First-principles data

crystal, space group, method, shear modulus [GPa], Young's modulus E [GPa]
Si6C8N3F15, P3, r2SCAN+rVV10, 33, 83
Th4Pa3Ru3, Cmcm, r2SCAN, 27, 72